Simulation summary

formula	space group	method	ρλ along the worst axis [×10⁻¹⁶ Ω m²]	spin polarization of the current [%]
La5CoGa	C2/c	r²SCAN	42.8	3